| Formula | Symmetry | Functional | Electron band mass [m0] |
|---|---|---|---|
| BaBr₂F₂Pb | P4mm | DFT-r2SCAN | 0.44 |
| HfMgO₆W | P4₂nm | DFT-r2SCAN | 2.30 |
| Ba(N₃)₂ (barium diazide) | P2₁/m | DFT-r2SCAN | 1.40 |
| NpS₆Sm₂Tl₂ | C2/m | r2SCAN+rVV10 | 4.20 |
| BBr₃P₄S₃ | P2₁/m | r2SCAN+rVV10 | 2.70 |
| CdLi₂Se₄Zr | P2/m | DFT-r2SCAN | 0.54 |
| AsMgO₆Sb | P3̄1c | DFT-r2SCAN | 0.36 |
| As₂O₆SnTl₂ | P3̄m1 | r2SCAN+rVV10 | 0.71 |